Simulation summary

bare m-HfO2(001) surface, surface Hf atom (bonded to 6 O, and to F of the adsorbate; 1.1 Å below the adsorbate-free surface's top heavy atom; Hf-O 1.92 to 2.62 Å, Hf-adsorbate F 2.31 Å) beside reacted hexafluorobutadiene (split into C4F4 (on Hf and O) and 2 × F (on Hf)), 0.95 nm⁻² coverage by r2SCAN on r2SCAN+rVV10 geometries (remark: the surface is metastable, as it has a lower form; other products may be lower) → Bader atomic charge q(Hf) in the electronic ground state 2.60 e, Bader charge of Hf with the core hole (hole charge included) 2.75 e